| Crystal | System | Functional | Remark | Result |
|---|---|---|---|---|
| hydroxylated α-cristobalite SiO2(101) with 4.9 single silanols per nm² | reaction O-AlMe2* + O3 → O-AlMe(CH2-OOOH)* (oxidant's insertion; following O-H* + AlMe3 → O-AlMe2* + CH4; the grafted Al is bonded to one O and one OH of the surface), A = 1.63 nm² per surface cell | RPBE//r²SCAN+rVV10 | not checked against measurements | adsorption energy before reaction (negative if bound) -0.03 eV; reaction energy (from the separated reactants to the product) -0.94 eV |
| dimerized Si(100)-(2×1) with one terminal Si-Cl bond per dimer atom | etch step (*Ge)2(*GeCl)SiCl + HCl(g) → (*Ge)(*GeCl)SiCl2 + *GeH (HCl breaking the Si-Ge back bond; Ge in place of three of the site's Si neighbours), simulation cell of 1.18 nm² | RPBE//r²SCAN+rVV10 | not checked against measurements | adsorption energy before reaction (negative if bound) 0.05 eV; reaction energy (from the separated reactants to the product) 1.01 eV |
| hydrogen-covered silicon (001) 2×1 surface | reaction GeH4(g) + H* → GeH3* + H2(g) (exchange with a surface group; the molecule's Ge atom gives one of its own H atoms to the leaving group, and takes the surface's) at a surface Ge atom next to Ge, A = 2.36 nm² per surface cell | ωB97M-V//r²SCAN+rVV10 with a CCSD(T) cluster correction | not checked against measurements | adsorption energy before reaction (negative if bound) -0.25 eV; reaction energy (from the separated reactants to the separated products) -0.44 eV; reaction energy (from the separated reactants to the adsorbed products, before desorption) -0.48 eV; desorption energy of the gaseous product 0.04 eV |